First-principles data

[r2SCAN meta-GGA] Hf3 O1 (space group R-3c): density = 13.36 g/cm³, energy above competing phases = 6 meV/atom, cohesive energy = 6.94 eV/atom, states at Fermi level = 0.25 per eV per atom
[r2SCAN meta-GGA] Ir1 O3 (space group Im-3): density = 6.10 g/cm³, cohesive energy = 4.44 eV/atom, states at Fermi level = 0.505 per eV per atom
[r2SCAN meta-GGA] C1 Hf1 N2 O2 Sr2 Y2 (space group I4/mmm): density = 6.62 g/cm³, energy above competing phases = 113 meV/atom, cohesive energy = 6.18 eV/atom, states at Fermi level = 0.03 per eV per atom
[r2SCAN meta-GGA] Bi2 Ca1 N5 Sr1 Zr10 (space group Imm2): density = 6.83 g/cm³, energy above competing phases = 37 meV/atom, cohesive energy = 5.97 eV/atom, states at Fermi level = 0.46 per eV per atom
[r2SCAN meta-GGA] Sc6V7C12 (space group R-3): density = 4.81 g/cm³, energy above competing phases = 122 meV/atom, cohesive energy = 6.46 eV/atom, states at Fermi level = 0.30 per eV per atom
[DFT (PBEsol)] HgRhSiO4(OH) (space group Pnma): density = 7.30 g/cm³, energy above competing phases = 109 meV/atom
[r2SCAN meta-GGA] Fe1 Pd3 (space group I4/mmm): density = 10.82 g/cm³, energy above competing phases = 6 meV/atom, cohesive energy = 4.39 eV/atom, states at Fermi level = 0.46 per eV per atom
[r2SCAN meta-GGA] YZn3 (space group Pnma): density = 6.56 g/cm³, energy above competing phases = -5 meV/atom, states at Fermi level = 0.42 per eV per atom
[r2SCAN meta-GGA] S36 V19 (space group P1): density = 3.49 g/cm³, energy above competing phases = 25 meV/atom, cohesive energy = 4.61 eV/atom
[DFT (PBEsol)] N16 Re3 Sc6 Ta5 (space group Amm2): density = 10.08 g/cm³, energy above competing phases = -64 meV/atom, states at Fermi level = 0.00 per eV per atom
[r2SCAN meta-GGA] As9 Cs5 Cu15 O40 Rb10 Sb1 (space group Cm): density = 4.44 g/cm³, energy above competing phases = 38 meV/atom, cohesive energy = 4.03 eV/atom
[r2SCAN meta-GGA] Ca2Sc5As5S2 (space group I4/mmm): density = 4.16 g/cm³, energy above competing phases = 32 meV/atom, cohesive energy = 4.99 eV/atom, states at Fermi level = 0.07 per eV per atom
[r2SCAN+rVV10] La1 Pb1 S1 (space group P4/nmm): density = 7.59 g/cm³, energy above competing phases = 89 meV/atom, cohesive energy = 5.04 eV/atom, states at Fermi level = 0.46 per eV per atom
[vdW-DF-cx] beta-GaSe (space group P63/mmc): density = 5.02 g/cm³, energy above competing phases = -66 meV/atom; vs measured: density = 5.03 g/cm³ (hexagonal)
[r2SCAN meta-GGA] N10 Ti9 (space group P-4): density = 5.03 g/cm³, energy above competing phases = 45 meV/atom, cohesive energy = 6.58 eV/atom, states at Fermi level = 0.31 per eV per atom
[r2SCAN meta-GGA] C4 N1 Ta5 (space group R-3m): density = 14.55 g/cm³, energy above competing phases = 64 meV/atom, cohesive energy = 8.26 eV/atom, states at Fermi level = 0.33 per eV per atom
[r2SCAN+rVV10] MgIn2Se2S2 (space group Imma): density = 4.77 g/cm³, energy above competing phases = 20 meV/atom, cohesive energy = 3.63 eV/atom
[r2SCAN meta-GGA] B2 Lu1 Ni3 (space group P6/mmm): density = 9.63 g/cm³, cohesive energy = 5.61 eV/atom, states at Fermi level = 0.626 per eV per atom
[r2SCAN meta-GGA] NiCuH (space group P4/mmm): density = 8.51 g/cm³, energy above competing phases = 8 meV/atom, cohesive energy = 3.63 eV/atom, states at Fermi level = 0.23 per eV per atom
[r2SCAN+rVV10] Th2BCl2 (space group R-3m): density = 7.02 g/cm³, energy above competing phases = -39 meV/atom, cohesive energy = 5.84 eV/atom, states at Fermi level = 0.36 per eV per atom
[r2SCAN meta-GGA] Ge1 Ni2 (space group C2/c): density = 8.73 g/cm³, energy above competing phases = 25 meV/atom, cohesive energy = 4.63 eV/atom, states at Fermi level = 0.29 per eV per atom
[r2SCAN meta-GGA] N12 Nb2 Re5 W1 (space group P321), no spin: density = 10.83 g/cm³, cohesive energy = 6.18 eV/atom, states at Fermi level = 0.864 per eV per atom
[r2SCAN meta-GGA] Sc3Ti6C8 (space group P-31m): density = 4.36 g/cm³, energy above competing phases = 42 meV/atom, cohesive energy = 6.78 eV/atom, states at Fermi level = 0.14 per eV per atom
[r2SCAN meta-GGA] BaScHf2N4 (space group R-3m): density = 9.18 g/cm³, energy above competing phases = 51 meV/atom, cohesive energy = 6.53 eV/atom, states at Fermi level = 0.18 per eV per atom